Experiment gives K2TiF6 (P-3m1) a refractive index of 1.475 (at 589 nm). With r²SCAN, we obtain for K2TiF6 (space group P-3m1) a lowest zone-centre optic mode frequency (negative when imaginary) of 61.50 cm⁻¹, a mean high-frequency relative permittivity of 2.243, a n_avg (long-wavelength limit, mean over directions) of 1.498 and an optical birefringence (extraordinary minus ordinary) of -0.017.

With r²SCAN, we obtain for strontium manganite (SrMnO3) (space group P63/mmc) (using the BaMnO3 cell parameters) a lowest zone-centre optic mode frequency (negative when imaginary) of -93.99 cm⁻¹.

With PBE, we obtain for Sr2ZrSnO6 (space group C2/m) a lowest zone-centre optic mode frequency (negative when imaginary) of 61.93 cm⁻¹.

With PBE, we obtain for CoHfO3 (space group R-3) a lowest zone-centre optic mode frequency (negative when imaginary) of 109.6 cm⁻¹.

As measured, ZnSe (F-43m) has a refractive index of 2.42 (mid-infrared). As measured, ZnSe (zincblende, F-43m) has an electronic permittivity of 6.2 (300 K). Calculations on wurtzite zinc selenide with PBE+D3(BJ) yield a lowest zone-centre optic mode frequency (negative when imaginary) of 50.14 cm⁻¹, a mean high-frequency relative permittivity of 7.092 and a n_avg (long-wavelength limit, mean over directions) of 2.663.

With PET-MAD-S 1.6 (machine-learned potential), we obtain for Al3P2As (space group P3m1) a lowest zone-centre optic mode frequency (negative when imaginary) of 80.15 cm⁻¹.

With PET-OMat-S (machine-learned potential), we obtain for an ultrathin sheet of antimony telluride (Sb2Te3) (-1.6% uniaxial strain along the shortest lattice vector) a lowest zone-centre optic mode frequency (negative when imaginary) of 44.60 cm⁻¹.

With LDA, we obtain for GaAl2 (space group P-3m1) (-2.4% biaxial strain in the (0001) plane) (remark: doubtful: the k-mesh, or the interpolation on it, may be too coarse) a lowest zone-centre optic mode frequency (negative when imaginary) of 53.04 cm⁻¹.

Calculations on ordered Cd0.25Hg0.25Zn0.5S (space group P3m1) with Stillinger-Weber (force field) yield a lowest zone-centre optic mode frequency (negative when imaginary) of 45.47 cm⁻¹.

With PBEsol, we obtain for W2MoSi6 (space group C222) (biaxial ε_∥ = +1%, (001) plane) a lowest zone-centre optic mode frequency (negative when imaginary) of 155.2 cm⁻¹.

With r2SCAN+D4, we obtain for digallium pentatelluride (Ga2Te5) (space group I4/m) a lowest zone-centre optic mode frequency (negative when imaginary) of 66.67 cm⁻¹.

With PBEsol, we obtain for orthorhombic lithium magnesium nitride (-4.5% biaxial strain parallel to (100), zero out-of-plane strain) a lowest zone-centre optic mode frequency (negative when imaginary) of 181.7 cm⁻¹ and a mean high-frequency relative permittivity of 4.877.